Computed values

Q: What does r2SCAN give for Zn$_{4}$P$_{6}$N$_{12}$S [#217]?
A: The G-modulus is 87 GPa and the elastic modulus (E) is 223 GPa.

Task: estimate the VASP (PBE, k-mesh) result for SV⁰ in 3C-SiC.
Answer: zero-phonon line 0.5562 eV, total Huang–Rhys factor S 2.27 and spontaneous emission lifetime 639 ns

Task: estimate the r2SCAN+rVV10 result for inverse perovskite LiBaF$_{3}$.
Answer: calculated energy gap 7.37 eV
As measured, it has a band gap of 9.8 eV.

Q: What does r2SCAN+rVV10 give for the AlN(331) surface [#216] (remark: may be polar)?
A: The surface energy γ is 3.50 J/m^2.